{"formula": "SnMoS4", "sg": "P-6m2", "xc": "PET-OMAD-S (machine-learned potential)", "remark": "doubtful: it includes the strain energy of another functional's geometry", "enthalpy of formation [eV atom⁻¹]": -0.5}
{"formula": "Sr2PdO3", "sg": "Immm", "case": "+1.5% biaxial strain in the (100) plane", "xc": "GGA-PBE", "elastic strain energy [meV/atom]": 5.564, "⟨σ∥⟩ (tension positive) [GPa]": 3.889}
{"formula": "YSc2Ga2N5", "sg": "R3m", "xc": "rSCAN", "calculated lowest direct band-gap energy E_dir [eV]": 1.851}
{"formula": "ScInGa2O6", "sg": "R3", "xc": "GGA-PBE", "atomic volume [Å3/atom]": 11}